Computed values

compound & system & method & remark & binding energy to the surface (negative if bound) [eV] \\
\hline
AlMeCl2 adsorbed on α-cristobalite SiO2(101) with 2.4 OSiMe3 and 2.4 OH per nm² & coverage 0.61 × 10¹⁴ cm⁻², molecular state & RPBE-D3//r2SCAN+rVV10 & not checked against measurements; distant slab atoms move, so it may depend on the cell's size; one of several forms of this termination; counts from the monomer, though the vapour can be largely dimers & -1.04 \\